DFT results

r2SCAN+rVV10 gives the added Zr atom (originally bonded to 6 F) carrying 3 Me2amd (the surface has 3 F fewer; Me2amd = N,N'-dimethylacetamidinate) on β-ZrF4(100) with one added ZrF4 unit (1.54 nm² cell) (remark: a state may be metastable) a Bader charge of the Zr atom of 2.60 e, a summed ligand Bader charge of -1.66 e, an outward displacement of the Zr atom of 1.30 Å, a bond length from the Zr atom to its nearest bonded surface atom of 2.28 Å and a residual coordination number of the Zr atom to the surface of 2.

r2SCAN+rVV10 gives the reaction Si-C + HBr → Si-Br + H-C of one molecule with one Si-C bond in non-crystalline SiBCN with 8 atom % H (represented by Si28B24N54C8H10) (at one 1.89 Å bond picked for a low transition state and as typical, with the attacked Si bonded to 2 N and 2 C, and the leaving C to 1 B and 3 Si at angles of 81°, 103° and 115° to the bond, in the product) (remark: the glass is a bond-switching model; other bonds change too; the molecule splits at another bond first) a Bader charge on the attacked Si atom of 2.84 e, a net Bader charge on the departing C of -2.02 e, a Bader charge q of the Br from the incoming molecule of -0.68 e and a Bader effective charge of the H atom that undergoes transfer of -0.06 e.

rev-vdW-DF2 predicts that atomic O adlayer on Ir(211) (lateral cell area: 1.09 nm²) (remark: the surface itself rearranges; a forced packing, past saturation) has a surface work function at 20.1 adsorbates/nm² of 7.03 eV and a Bader net charge per adsorbed species (mean) at 20.1/nm² of -0.71 e.

RPBE//r2SCAN+rVV10 predicts that the reaction Ga* + 3 F* + HCOOH(g) → Ga vacancy + GaF2(HCOO)(g) + HF(g) at a top Ga atom (originally bonded to 3 F and 2 O) on fluorinated β-Ga2O3(010), with 11.6 F per nm² (1.37 nm² cell) (remark: r2SCAN+rVV10 missed its lab check on which materials etch; the surface is metastable, as it has a lower form) has an overall ΔE per removed atom of 1.95 eV.

HSE06 gives gallium replacing silicon adjacent to carbon replacing silicon in low quartz (silica) (charge 0, spin 1/2, about C1 symmetry, nucleus: Ga with 4 O at 1.77 to 1.95 Å, part of the defect, 3.55 Å from the atom with the most spin) (remark: the isotropic part lacks core polarization) a ⁶⁹Ga principal hyperfine coupling constant (smallest in magnitude) of -0.28 MHz, a gallium-69 hyperfine parameter along the principal axis of second-strongest coupling of -0.30 MHz and a largest-magnitude principal value of the ⁶⁹Ga hyperfine tensor of 0.88 MHz.

r2SCAN+rVV10 predicts that the reaction Si-C + HF → Si-F + H-C of one molecule with one Si-C bond in hydrogenated amorphous silicon carbide (SiC:H) with 42% H (modelled as Si40C44H60) (at one 1.9 Å bond picked for a low transition state, with the attacked Si bonded to 4 C, and the leaving C to 4 Si at angles of 84°, 104° and 136° to the bond) (remark: the glass is a bond-switching model) has a ΔZPE of the pre-reaction complex (vs. free molecule + bare glass) of 0.05 eV, a change in zero-point energy from the isolated gas molecule and empty glass to the transition state of -0.01 eV and a reaction-energy zero-point correction ΔZPE (free gas and pristine glass as reference) of 0.13 eV.

optB88-vdW//rev-vdW-DF2 gives IrCl(CO)* -> Ir(CO)* + Cl* on IrSi(011) with Si termination, in the b < a < c setting (remark: this method puts whole depositions too far uphill) a reaction energy for separately adsorbed reactants and products of -0.34 eV.

r²SCAN gives indium replacing zirconium in rock-salt zirconium nitride in Fm-3m, No. 225 (remark: not checked against measurements) a trace of the relaxation volume tensor of 1.8 Å³, a dE_f/dε for biaxial strain in the (001) plane, tension positive of -46 meV/% and a strain coefficient of the formation energy for uniaxial stress along [100], tension positive of -19 meV/%.

harmonic transition-state theory on optB88-vdW//rev-vdW-DF2 gives the reaction SiN(C(CH3)(NCH3))(CH3)* → Me-amd* + Si* on Si-terminated CoSi2(111) (Me-amd: N,N'-dimethylacetamidinate) (remark: the same calculation in rev-vdW-DF2 missed its lab check on barriers) a decadic logarithm of the forward rate coefficient in s⁻¹ at 200 °C of -2.3, a decadic logarithm of the forward rate coefficient in s⁻¹ at 300 °C of 0.6, a decadic logarithm of the forward rate coefficient in s⁻¹ at 400 °C of 2.6 and a log₁₀(k_−1/s⁻¹), reverse step, per site with θ = 1 for each reacting adsorbate, T = 300 °C of 4.1.

r²SCAN gives an In atom (bonded to 6 O; 3.50 Å from the defect) at an O vacancy (charge 0; the missing O was bonded to 2 In and 1 Ga; nearest metals Ga at 1.6 Å, In at 1.8 Å, In at 1.9 Å, In at 3.1 Å and Ga at 3.3 Å) in amorphous oxide with a metal composition of In:Ga:Zn = 4:2:3 (remark: such values missed their lab check, which had only other elements; a learned potential made the glass) a QCC C_Q for In-115 of 108 MHz and an electric field gradient asymmetry parameter of 0.41.

PBE0-D3(BJ)//ωB97X-D3(BJ) gives the gas-phase dissociative ionization e⁻ + IrCp(CO)(OH2) → IrCp(CO)⁺ + H2O + 2 e⁻ (remark: not checked against measurements) a thermochemical reaction threshold ΔE(0 K) of 7.74 eV.

r2SCAN on HSE06 geometries gives tin replacing hafnium in monoclinic hafnium oxide in P2_1/c, No. 14 (charge +1, spin 1/2, about C1 symmetry, nucleus: Sn with 7 O at 2.03 to 2.33 Å, part of the defect, 2.16 Å from the atom with the most spin) a spin-up minus spin-down electron count in the atom's Voronoi cell of -0.006 electrons.

optB88-vdW//rev-vdW-DF2 gives the reaction Al(Me-amd)(CH3)2* → Al(Me-amd)(CH3)* + CH3* on Ru(0001) (Me-amd: N,N'-dimethylacetamidinate) (remark: this method puts whole depositions too far uphill; a bond is so stretched that an adsorbate may be little more than its pieces) a reaction energy for separately adsorbed reactants and products of -0.54 eV.

CCSD(T)//ωB97X-D3(BJ) gives e + TaO(OH) → O + Ta(OH)+ + 2e (dissociative ionization, gas phase) (remark: not checked against measurements; a large triples correction; a ground state's spin is unsure) a thermochemical reaction threshold ΔE(0 K) of 15.13 eV.

r2SCAN+rVV10 predicts that t-phase ZrO2 (space group P42/nmc) with 6.25 cation% Y and 6.25 cation% Ta (zero pressure, one Zr28Y2Ta2O64 SQS) has a cell volume normalized per cation site of 33.78 Å³.

PBE0-D3(BJ)//ωB97X-D3(BJ) gives the gas-phase dissociative ionization e⁻ + Si(NMe2)3(OiPr) → Si(NMe2)3 + OiPr⁺ (rearranged) + 2 e⁻ (remark: not checked against measurements) a thermochemical reaction threshold ΔE(0 K) of 10.63 eV.

a collision-limit estimate on ωB97M(2)//PBE0-D3(BJ) predicts that the gas-phase reaction GeH2Cl2 → GeH2Cl + Cl (remark: not checked against measurements) has a log10 k_∞ (s⁻¹), upper bound, 200 °C of -27.1, a log10 k_∞ (s⁻¹), upper bound, 300 °C of -19.4 and a log10 k_∞ (s⁻¹), upper bound, 400 °C of -14.0.

HSE06 on r2SCAN geometries predicts that an In atom (bonded to 4 O at 2.02 to 2.12 Å) in amorphous oxide with a metal composition of In:Ga:Zn = 2:2:1 (defect-free quenched configuration #3) (remark: such values missed their lab check, which had only other elements; a learned potential made the glass) has a QCC C_Q for In-115 of 366 MHz.

rev-vdW-DF2//r2SCAN+rVV10 predicts that the etch step (*Ge)2(*GeH)SiF + HF(g) + H2O(g) → (*Ge)(*GeH)SiF2 + *GeH + H2O(g) (HF breaking the Si-Ge back bond, with H2O as the proton's relay; Ge in place of three of the site's Si neighbours) on Si(100)-(2×1), with one H on each dimer atom (1.18 nm² cell) (remark: r2SCAN+rVV10 missed its lab check on barriers; a higher saddle may lie on the way; the saddle covers only a later part of the step) has an energy barrier from the adsorbed state of 1.02 eV and an energy of the transition state relative to the isolated reactants of 0.24 eV.

PBE0-D3(BJ)//ωB97X-D3(BJ) predicts that the gas-phase dissociative electron attachment e⁻ + ZrCpBr2 → ZrBr2 + Cp⁻ (remark: not checked against measurements) has a thermochemical reaction threshold ΔE(0 K) of 3.00 eV.

transition-state theory with Eckart tunneling on ωB97M-V//ωB97X-D3(BJ) gives the NbBr4 + CH3Br abstraction channel of the gas-phase NbBr5 + CH3 reaction (remark: not checked against measurements) a log10 of the bimolecular rate constant in cm³/(molecule·s) at 100 °C (high-pressure limit) of -14.2, a log10 of the bimolecular rate constant in cm³/(molecule·s) at 200 °C (high-pressure limit) of -13.8, a log10 of the bimolecular rate constant in cm³/(molecule·s) at 300 °C (high-pressure limit) of -13.5 and a log10 of the bimolecular rate constant in cm³/(molecule·s) at 400 °C (high-pressure limit) of -13.3.

transition-state theory on HSE06-D3(BJ)//r2SCAN+rVV10 predicts that trimethylgallium adsorbed on a full inhibitor layer of aniline (bound by aniline + OH* → C6H6N* + H2O; 4.5 per nm²) on amorphous Al2O3 with 7.2 OH per 100 Å² of surface (slab cell with a surface area of 1.11 nm²) (remark: not checked against measurements; one patch of a glass that a learned potential made; the slab has a lower form; with estimated vibrations) has a log10[k_des,mol (s⁻¹)] at 150 °C of 12.2 and a log10[k_des,mol (s⁻¹)] at 250 °C of 12.9.

RPBE//PBE0-D3(BJ) predicts that the gas-phase reaction SiH3OCH(CH2N(CH3)2)(CH3) → CH3N(CH3)CH2C(CH3)O + SiH4 (remark: the same calculation in ωB97M-V missed its lab check on main-group barriers) has a transition-state enthalpy relative to reactants at 298 K, one step of 224.5 kJ/mol.

optB88-vdW//r2SCAN+rVV10 gives a full inhibitor layer of bis(dimethylamino)dimethylsilane (bound by SiMe2(NMe2)2 → SiC4H12N* + C2H6N*) on pristine W(110) (1.48 nm² supercell, coverage of 1.3 molecules/nm²) (remark: r2SCAN+rVV10 missed its lab check on layers' densities and losses) a mean reaction energy per molecule of -2.75 eV and a reaction energy of putting back the most weakly held molecule of -2.58 eV.